Computed values

| Formula | Space group | Method | Result |
|---|---|---|---|
| trigonal Ge2InGaTe5 | P3m1, No. 156 | LDA | electronic density of states near the Fermi level (within about 0.2 eV) 0.338 states/eV per atom |
| monoclinic ZrHf2GeO8 | P2/m, No. 10 | r2SCAN | cell volume per atom 11.8 Å³/atom |